* inward hopping of Cl at the Ru (0001) facet, areal density 1.7 Cl nm⁻², inward hop from the lowest-energy on-surface site to the lowest-energy site between 2.15 and 4.3 Å deep: r2SCAN+rVV10 + harmonic transition-state theory on rescaled rev-vdW-DF2 geometries and vibrations (remark: not checked against measurements; rough, as the saddle is mainly a motion of other atoms; the saddle leads to a state with a displaced host atom) log₁₀ rate constant (s⁻¹) at 200 °C -89.3, log₁₀ rate constant (s⁻¹) at 300 °C -71.6, log₁₀ rate constant (s⁻¹) at 400 °C -59.2
* O diffusion toward the bulk at the Si/Ti-terminated (131) face of TiSi$_{2}$ in the C54 phase, axes a < b < c, the most weakly bound atom of an adsorbed layer of 5.4 O atoms/nm² (4 per cell), with the others left on the surface, from its most stable site up to 2.15 Å deep to that 2.15 to 4.3 Å deep: BEEF-vdW + harmonic transition-state theory on rescaled rev-vdW-DF2 geometries and vibrations (remark: not checked against measurements; metastable, as a structure with another adatom moved lies lower) log₁₀ rate constant (s⁻¹) at 200 °C 2.2, log₁₀ rate constant (s⁻¹) at 300 °C 4.1, log₁₀ rate constant (s⁻¹) at 400 °C 5.4